Simulation summary

Fe13Co3 in P4/mmm, (001) plane strained biaxially by -3% by SevenNet-0 (machine-learned potential) → cell volume per atom 11.6 A^3/atom
In2PAs in P-4m2 by PBE+rVV10L → cell volume per atom 27.6 A^3/atom